Computed values

The band of the skeletal bend at CH bonded to two C and Hf (the 2nd highest in wavenumber of 3 such; 2 modes per cell) at the reacting site after the step Si-H* + Hf(MeCp)2Me(OMe) → Si-Hf(MeCp)2(OMe)* + CH4 on H-terminated Si(100)-(2×1) (one H per dimer atom) (1.2 nm² cell) was studied in r²SCAN+rVV10 (remark: not checked against measurements; the product may have lower forms), where its per-cell infrared absorption intensity for light polarized normal to the surface equals 0.1 km/mol. Within DFT (PBEsol), polar orthorhombic (Pca21) ZrO2 with Mg on 6.25% of the cation sites and Ta on 12.5% of the cation sites (stress-free, one quasi-random Zr26Ta4Mg2O64 cell, uniform polarization reversal with oxygen crossing the cation planes, through Pbcm) (remark: not checked against measurements) is found to have a polarisation switching barrier of 141.6 meV per formula unit, a ΔE(reversed − initial), same dopant site occupancy of 4.1 meV per formula unit and a half of the polarisation reversal 2P_s along the c-axis of 68.9 μC cm⁻². Within transition-state theory on RPBE//r²SCAN+rVV10, the etch step (*Ge)(*Si)GeF2 + HF(g) → (*Si)GeF3 + *GeH (HF breaking the Ge-Ge back bond; once the site has reacted with 1 HF) on hydrogen-passivated Si<sub>0.5</sub>Ge<sub>0.5</sub>(100)-2×1 surface with a single H bonded to every dimer atom (at the Ge that starts bonded to F at 1.75, F at 1.77, Si at 2.39 and Ge at 2.43 Å, whose 2.43 Å bond breaks, 1.22 nm² cell) (remark: r2SCAN+rVV10 missed its lab check on barriers; one random arrangement of the alloy) is found to have a log10 reaction rate (s⁻¹ per free site, from gas, 1 Torr, 25 °C) of -25.7, a log10 reaction rate (s⁻¹ per free site, from gas, 1 Torr, 250 °C) of -13.4 and a log10 reaction rate (s⁻¹ per free site, from gas, 1 Torr, 600 °C) of -6.8. Within transition-state theory on r²SCAN+rVV10, the etch step *GaF + HF(g) → *GaF-F + H (on 1 Sb), where F is shared with Ga (HF splitting its H-F bond; once the site has reacted with 1 HF) on adsorbate-free GaSb(110) (1.58 nm² cell) (remark: not checked against measurements) is found to have a log10 reaction rate (s⁻¹ per free site, from gas, 1 Torr, 250 °C) of 4.4, a log10 reaction rate (s⁻¹ per free site, from gas, 1 Torr, 600 °C) of 3.7, a log10(k/s⁻¹) for barrier crossing from the adsorbed state at 25 °C of 2.5, a log10(k/s⁻¹) for barrier crossing from the adsorbed state at 250 °C of 6.9 and a log10(k/s⁻¹) for barrier crossing from the adsorbed state at 600 °C of 9.4. Within r²SCAN ΔSCF on r²SCAN+rVV10 geometries, a Co atom (bonded to 5 C and Co; one of 2 alike) of intact adsorbed dicobalt hexacarbonyl tert-butylacetylene on F-terminated m-HfO<sub>2</sub>(-111) (18.3 F nm⁻²) (coverage 0.76 per nm²) (remark: not checked against measurements; the surface is metastable, as it has a lower form; a bond of the surface opens; less sure, as electrons probably drifted into a level that the hole pulls down; less sure for a transition metal in a compound) is found to have a core-level Co 2p3/2 binding-energy shift (relative to Co bonded to 5 C and Co in gaseous CCTBA) of 0.02 eV and a final-state (screening) part of the Co 2p3/2 shift (relative to Co bonded to 5 C and Co in gaseous CCTBA) of -0.78 eV. the transition state of the gas-phase abstraction Rh(MeCp)(chd) + OH → Rh(cyclo[CH2CHCHCHCHCH])(MeCp) + H2O (doublet path; chd: 1,3-cyclohexadiene) was studied in ωB97X-D3(BJ), where its magnitude of the imaginary vibrational frequency equals 1674 cm⁻¹, its d(Rh–O) of the additional bond between the reactants equals 2.10 angstrom, its Rh-O Mayer bond order (extra bond between the reactants) equals 0.48, its net charge of the first reactant fragment from Hirshfeld population analysis equals 0.17 e and its spin density summed over the first reactant's atoms equals 0.92. perovskite SrZrO3 with 2 Y for Zr and 1 O vacancy in 8 formula units (lowest arrangement found, stress-free, space group Pm) was studied in HSE06 on r²SCAN+rVV10 geometries (remark: not checked against measurements), where its calculated electronic band gap equals 4.26 eV. A suspended (001)-oriented film, 2.85 nm in thickness, of tantalum phosphide (TaP) (space group I4<sub>1</sub>md) (20 atomic layers, unlike faces with the top one Ta-terminated, 300 K, current along the less conductive in-plane <100> axis) was studied in PBEsol on rescaled r²SCAN geometries (remark: not checked against measurements; functionals differ widely on its moments), where its ballistic conductance per unit width at E − E<sub>F</sub> = -0.2 eV equals 13.7 G₀/nm, its ballistic conductance per unit width at E − E<sub>F</sub> = -0.1 eV equals 12.3 G₀/nm, its ballistic conductance per unit width at E − E<sub>F</sub> = +0.1 eV equals 7.76 G₀/nm and its ballistic conductance per unit width at E − E<sub>F</sub> = +0.2 eV equals 6.83 G₀/nm. Within rev-vdW-DF2//r²SCAN+rVV10, the reaction 1/2 Br2(g) → Br(surface) on initially clean Ir(100) after adsorption of 0.9 Br atoms per nm² (1.18 nm² cell) (remark: r2SCAN+rVV10 missed its lab check) is found to have an integral reaction energy at this coverage, averaged from zero coverage of -2.03 eV. Within PBEsol on HSE06 geometries, Ta on Zr's site next to interstitial O in monoclinic ZrO2 (space group P21/c) (charge 0, spin 1/2, about C1 symmetry, nucleus: Zr with 8 O at 2.05 to 2.39 Å, 2.19 Å from the atom with the most spin) (remark: this charge is never the stable one; the isotropic part lacks core polarization) is found to have an axial hyperfine parameter b of ⁹¹Zr (defined by A∥ = a + 2b) of 0.34 MHz. Within hybrid DFT (HSE06), a complex of a vacant oxygen site and lanthanum on the aluminum site (Va<sub>O</sub>–La<sub>Al</sub>) in corundum (alumina) (net spin 0 μB at charge +2 and 1 μB at charge +1, in a metastable form at charge +1) is found to have a trap level E<sub>t</sub> − E<sub>v</sub> (2+/+) of 4.37 eV and a trap depth E<sub>c</sub> − E<sub>t</sub> (2+/+) of 3.75 eV. A suspended (110)-oriented film, 1.83 nm in thickness, of titanium aluminide (TiAl) (space group P4/mmm) (indices of the four-atom cell, 13 atomic layers, both faces Al-terminated) was studied in PBEsol on rescaled r²SCAN geometries (remark: functionals differ widely on its moments), where its electronic density of states at the Fermi energy, N(E<sub>F</sub>) equals 0.803 states/(eV atom). Within RPBE//rev-vdW-DF2, an adlayer of CH3C on Al/Cu-terminated η2-CuAl(001) (axes b < c < a) (1.23 nm² cell) (remark: not checked against measurements) is found to have an average formation energy per adsorbate at a coverage of 0.8 nm⁻², relative to gas-phase CH<sub>4</sub> and H<sub>2</sub> of 2.70 eV and an average formation energy per adsorbate at a coverage of 4.1 nm⁻², relative to gas-phase CH<sub>4</sub> and H<sub>2</sub> of 2.74 eV. Within r²SCAN on HSE06 geometries, a complex of sodium on the magnesium site and gallium on the magnesium site (Na<sub>Mg</sub>–Ga<sub>Mg</sub>) in magnesium oxide (MgO) (space group Fm-3m) (charge -1, spin 1/2, about C2v symmetry, nucleus: Mg with 6 O at 2.07 to 2.14 Å, 4.15 Å from the atom with the most spin, mean of 2 alike) (remark: this charge is never the stable one) is found to have a ²⁵Mg quadrupolar coupling constant C<sub>Q</sub> of -1.55 MHz and a Voronoi spin population of the atom of 0.009 electrons. Te on Se's site beside a vacancy of Se in the same plane in free-standing monolayer 2H-WSe2 was studied in r²SCAN+rVV10 (remark: such values missed their lab check), where its trap level E<sub>t</sub> − E<sub>v</sub> (0/−) equals 1.50 eV, its trap depth E<sub>c</sub> − E<sub>t</sub> (0/−) equals 0.20 eV and its vacuum-aligned ε(0/-1) equals -3.85 eV. A C atom (bonded to 5 Ti at 2.02 to 2.12 Å and 1 La at 2.60 Å; bonded to the added La; 2.1 Å into the electrode from the electrode's outer plane) at La on Ti's site (0.5 Å outside the electrode's outer plane) in a stack of Ti<sub>3</sub>AlC(001)/monoclinic HfO<sub>2</sub>(001)/Ti<sub>3</sub>AlC(001) was studied in PBEsol ΔSCF on r²SCAN geometries (remark: atoms' shifts narrowly missed their lab check; one small model of the interface; atoms move off their sites; the stack's own moments are left out), where its C 1s BE shift vs. the same atom without the defect equals -0.15 eV, its initial-state component of the C 1s CLS vs. the same atom in the defect-free cell equals -0.11 eV and its C 1s ΔBE, final-state part (with defect minus without, same atom) equals -0.04 eV. Within HSE06 on r²SCAN geometries, a Ga atom (bonded to 4 O; 3.73 Å from the defect) at an O vacancy holding two H (charge +2; as one H on metal and a hydroxyl; the missing O was bonded to 2 Ga and 1 Zn; nearest metals Ga at 1.8 Å, Zn at 2.2 Å, Ga at 2.9 Å, Zn at 3.1 Å and Ga at 3.2 Å) in amorphous GaZnO_x (Ga/Zn = 1/1) (remark: such values missed their lab check; a learned potential made the glass) is found to have a ⁷¹Ga quadrupolar coupling constant C_Q of -5.8 MHz. A complex of beryllium on the boron site and beryllium on the boron site (Be<sub>B</sub>–Be<sub>B</sub>) in h-boron nitride (space group P6<sub>3</sub>/mmc) (at the measured lattice, charge 0, spin 1, about C1 symmetry, nucleus: B with 3 N at 1.44 to 1.46 Å, 3.97 Å from the atom with the most spin) was studied in r²SCAN on HSE06 geometries (remark: in a test radical the isotropic part was over 25% off the all-electron value), where its ¹¹B Fermi contact term A<sub>iso</sub> equals -10.2 MHz and its dipolar hyperfine coupling T of ¹¹B (A∥ = a<sub>iso</sub> + 2T) equals 1.46 MHz. Within DD-PBE0 on HSE06 geometries, a complex of nitrogen on the oxygen site and germanium on the yttrium site (N<sub>O</sub>–Ge<sub>Y</sub>) in cubic yttrium oxide (space group Ia-3) (charge -1, spin 1/2, on the Y site with 6 O at a mean 2.28 Å, about C1 symmetry, nucleus: N with 1 Ge at 1.82 Å and 3 Y at 2.30 to 2.41 Å, part of the defect, 1.82 Å from the atom with the most spin) (remark: this charge is never the stable one) is found to have an isotropic part of the nitrogen-14 hyperfine tensor of 24.5 MHz, a ¹⁴N dipolar HFCC A<sub>dip</sub> (A∥ = A<sub>iso</sub> + 2A_dip) of 8.37 MHz, a ¹⁴N nuclear quadrupole coupling constant of 2.22 MHz and a Voronoi spin population of the atom of 0.160 electrons. Within hybrid DFT (HSE06), a complex of a vacant gallium site and silicon on the gallium site (Va<sub>Ga</sub>–Si<sub>Ga</sub>) in zincblende gallium phosphide (space group F-43m) (in its lowest form at each charge) (remark: the spin is unsure; not checked against measurements) is found to have a P<sub>min</sub> (q = 0), lowest principal value of the elastic dipole tensor P<sub>ij</sub> (P > 0 for expansion) of -9.5 eV, a second-largest principal component of the elastic dipole tensor for charge state 0 (positive if the defect expands the lattice) of -8.9 eV and an elastic dipole tensor, max. principal value (q = 0, > 0 for expansion) of -2.6 eV. Rhodium on the silicon site (Rh<sub>Si</sub>) in 3C-silicon carbide (net spin 0 μB at charge +1 and 1 μB at charge 0) was studied in DFT (r2SCAN) (remark: such barriers missed their lab check, and real ones can be far lower), where its activation barrier for capture of an electron at charge +1, Marcus model equals 0.01 eV, its classical hole capture barrier at charge 0 from the configuration coordinate diagram equals 1.32 eV and its Marcus barrier height for hole trapping at the defect with charge 0 equals 1.14 eV. gaseous MnCl(CO)2 (name: dicarbonylchloromanganese) was studied in binary-encounter-Bethe (BEB) theory on G0W0 levels//ωB97X-D3(BJ) (remark: not checked against measurements), where its total electron-impact ionization cross section at 8 eV equals 0.0675 Å², its total electron-impact ionization cross section at 10 eV equals 0.270 Å², its total electron-impact ionization cross section at 12 eV equals 0.879 Å², its total electron-impact ionization cross section at 15 eV equals 2.22 Å², its total electron-impact ionization cross section at 20 eV equals 4.61 Å² and its total electron-impact ionization cross section at 30 eV equals 8.56 Å². an adsorbed Re5 cluster on otherwise adsorbate-free wurtzite ZnO(10-10) (lowest heaped or upright form) was studied in r²SCAN+rVV10, where its d<sub>min</sub>(Re-Re) in the cluster equals 2.22 angstrom, its shortest adsorbate–O(surface) distance equals 2.06 angstrom, its Q<sub>Bader</sub> of the cluster equals 1.38 e, its net Hirshfeld spin moment of the cluster equals 0.9 μ_B and its binding energy of the cluster to the surface, relative to the free cluster in the same frozen geometry (positive if bound) equals 8.82 eV. the gas-phase proton-transfer reaction WOCl<sub>2</sub>I<sub>2</sub> + HI → WOClI<sub>3</sub> + HCl was studied in transition-state theory with Eckart tunneling on CCSD(T)//ωB97X-D3(BJ) (remark: the same calculation in ωB97M-V missed its lab check on rates; its basis overbinds saddles with such heavy atoms, so the barrier is probably too low), where its log10(k<sub>∞</sub>/cm³ molecule⁻¹ s⁻¹) at 100 °C equals -19.2, its log10(k<sub>∞</sub>/cm³ molecule⁻¹ s⁻¹) at 200 °C equals -18.0, its log10(k<sub>∞</sub>/cm³ molecule⁻¹ s⁻¹) at 300 °C equals -17.2 and its log10(k<sub>∞</sub>/cm³ molecule⁻¹ s⁻¹) at 400 °C equals -16.6. the reaction Ru(Me-amd)2(CO)2* → Ru(Me-amd)2(CO)* + CO* on Ru(0001) precovered with 23.9 B per nm² (1.59 nm² cell, Me-amd: N,N'-dimethylacetamidinate) was studied in rev-vdW-DF2 (remark: the barrier may be too high, as the path starts above the reactants' lowest state; the surface itself rearranges; the search may have missed a lower arrangement of the layer), where its transition-state Ru–C bond length for the bond being broken equals 3.11 angstrom, its magnitude of the imaginary vibrational wavenumber at the saddle point, slab kept rigid equals 41 cm⁻¹, its q<sub>Bader</sub>(ads) at the TS equals -2.99 e and its zero-point energy contribution to the forward activation barrier equals -0.05 eV. Within DFT (r2SCAN), Sn on Ga's site with added H near the interface of amorphous Al2O3 on β-Ga2O3(-201) (7.0 Å into the β-Ga2O3 from interface 1) (remark: one site in one model; its depth differs with its charge; not checked against measurements) is found to have a binding energy (positive if bound) relative to interstitial H 4.3 Å into the β-Ga2O3 (Fermi level at the VBM of β-Ga2O3) of -0.46 eV, a binding energy (positive if bound) relative to interstitial H 4.3 Å into the β-Ga2O3 (Fermi level at mid-gap of β-Ga2O3) of -0.46 eV and a binding energy (positive if bound) relative to interstitial H 4.3 Å into the β-Ga2O3 (Fermi level at the CBM of β-Ga2O3) of -0.46 eV. Within r²SCAN on r²SCAN+rVV10 geometries, the adsorbed product of the step O-H* + MgCp2 → O-Mg(C5H5)* + CpH on hydroxylated anatase TiO<sub>2</sub>(001) slab with 4.7 terminally bound OH per nm² of surface (coverage 0.78 per nm²) (remark: the real surface's full reconstruction is left out; the product may have lower forms) is found to have an E<sub>vac</sub>(with adsorbate) − E<sub>vac</sub>(without adsorbate) of 0.38 eV. Within DLPNO-CCSD(T)/CBS//B3LYP-D4 plus ωB97M-V/SMD solvation, Ge–Si bond cleavage in GeH<sub>2</sub>(SiH<sub>3</sub>)-SiH<sub>3</sub> (a cluster model of SiGe) by F⁻ in aqueous solution (no further explicit waters, etchant at 1 mol/L, direct path with no adduct) (remark: this method missed its lab check; the change with temperature is unreliable; rough, as its top isn't a saddle; with so few waters the barrier may be far off; ωB97M-V's barriers for Ge and SiGe are far above those from measured etch rates) is found to have a log10 of the Eyring rate constant per bond (s⁻¹) at 80 °C and 1 M etchant of -2.9. NH<sub>3</sub>* + Cl* → NH<sub>2</sub>* + HCl* on Mo(321) predosed to 7.2 Cl per nm² (1.11 nm² cell) was studied in r²SCAN+rVV10//rev-vdW-DF2 (remark: the same calculation in rev-vdW-DF2 missed its lab check on clean surfaces' barriers; the barrier may be too high, as the path starts above the reactants' lowest state; the layer rearranges into a higher form than its reference, and a lower one may exist), where its barrier height from the separately adsorbed reactants equals 2.06 eV and its reverse barrier referenced to the products adsorbed separately equals 0.60 eV. Within DFT (PBEsol), Mn-for-Co substitution at the coincidence-site-lattice interface of CoSi<sub>2</sub>(111) (Si-terminated) and Ru(0001) (one solute atom per 0.86 nm², matched at 7:13 surface cells, rotated by 5.2°, Ru strained by 2% and 2%) (remark: the same calculation in r2SCAN missed its lab check; an idealized interface, with no sites tried inside the Ru; the conductor would break within itself first) is found to have a change in Griffith work of interfacial separation per solute atom (Rice-Wang, negative if embrittling), solute on the CoSi<sub>2</sub> fracture surface of 0.73 eV. Within hybrid DFT (HSE06), a complex of yttrium on the germanium site and nitrogen on the oxygen site (Y<sub>Ge</sub>–N<sub>O</sub>) in α-quartz germanium dioxide (charge 0, spin 1, about C1 symmetry, nucleus: O with 2 Ge at 1.73 to 1.74 Å, 2.78 Å from the atom with the most spin) is found to have a spin-up minus spin-down p occupation in the atom's PAW sphere of 0.013 electrons. the transition state for the gas-phase protolysis reaction VOCl<sub>3</sub> + HCOOH → VO(HCOO)Cl<sub>2</sub> + HCl (singlet path) was studied in ωB97X-D3(BJ), where its length of the breaking V–Cl bond equals 2.71 angstrom, its bond order (Mayer) of the V–Cl bond undergoing cleavage equals 0.42, its length of the breaking H–O bond equals 1.52 angstrom, its bond order (Mayer) of the H–O bond undergoing cleavage equals 0.18, its d(V–O) of the forming bond equals 1.85 angstrom and its MBO(V···O) for the bond being formed equals 0.72.